Simulation summary

Q: What does r2SCAN meta-GGA give for a (201) slab of Pt2BaAs2 (P4/nmm, #129)?
A: The E_surf is 0.62 J/m2.

Q: What does r2SCAN meta-GGA give for a (010) slab of MgTeO4 (P21/c, #14)?
A: The E_surf is 1.20 J/m2.

Task: estimate the r2SCAN meta-GGA result for the (103) surface of GdNi2B2 (I4/mmm).
Answer: E_surf 1.59 J/m2

Q: What does r2SCAN meta-GGA give for a (10-11) slab of NiAs-type ScTe?
A: The E_surf is 0.79 J/m2.

Task: estimate the r2SCAN+rVV10 result for the (102) surface of Rb2WS4 (Pnma).
Answer: E_surf 0.26 J/m2

Task: estimate the r2SCAN meta-GGA result for a (111) slab of Pt2FeTi (P4/mmm, #123).
Answer: E_surf 2.01 J/m2

Q: What does r2SCAN+rVV10 give for a (010) slab of Cd4Se3S (Pmn21, #31)?
A: The E_surf is 0.45 J/m2.

Q: What does r2SCAN+D4 give for a (20-1) slab of C12TeF10 (P21, #4) (remark: perhaps lowered by a distortion)?
A: The E_surf is 0.11 J/m2.

Q: What does r2SCAN meta-GGA give for a (100) slab of Co3Fe5 (Im-3m, #229)?
A: The E_surf is 2.92 J/m2.

Q: What does r2SCAN meta-GGA give for a (11-23) slab of GaInAsP (R3m, #160)?
A: The E_surf is 0.71 J/m2.

Q: What does r2SCAN meta-GGA give for a (111) slab of Co16Ta6Ge7 (Fm-3m, #225)?
A: The E_surf is 2.29 J/m2.

Q: What does r2SCAN meta-GGA give for a (130) slab of CoFeB (Fmmm, #69)?
A: The E_surf is 2.71 J/m2.

Q: What does r2SCAN+rVV10 give for the (0001) surface of TaSe2 (P-6m2)?
A: The E_surf is 0.20 J/m2.

Task: estimate the r2SCAN meta-GGA result for a (312) slab of Ti4GeSi7 (I212121, #24).
Answer: E_surf 1.76 J/m2

Q: What does r2SCAN meta-GGA give for the (10-17) surface of Ca2PF (R-3m)?
A: The E_surf is 0.19 J/m2.

Task: estimate the r2SCAN meta-GGA result for a (102) slab of PtMn (P4/mmm, #123).
Answer: E_surf 2.07 J/m2

Task: estimate the r2SCAN meta-GGA result for a (10-11) slab of proustite Ag3AsS3.
Answer: E_surf 0.34 J/m2

Q: What does r2SCAN meta-GGA give for a (100) slab of perovskite MgNaH3?
A: The E_surf is 0.58 J/m2.

Q: What does r2SCAN+rVV10 give for a (100) slab of Al4CdSb4S (I-4, #82)?
A: The E_surf is 0.69 J/m2.

Q: What does r2SCAN meta-GGA give for the (100) surface of SrLa2O4 (Fd-3m) (another cut) (remark: may be polar)?
A: The E_surf is 1.12 J/m2.

Task: estimate the r2SCAN meta-GGA result for a (010) slab of V4CuO11 (Cm, #8).
Answer: E_surf 0.66 J/m2

Q: What does r2SCAN meta-GGA give for a (20-1) slab of Ga2Mg2SrN4 (Cm, #8) (remark: may be polar)?
A: The E_surf is 1.49 J/m2.

Q: What does r2SCAN+rVV10 give for a (101) slab of In2GeS (I-42d, #122)?
A: The E_surf is 0.74 J/m2.

Q: What does r2SCAN meta-GGA give for the (310) surface of Y5Au2 (C2/c)?
A: The E_surf is 1.21 J/m2.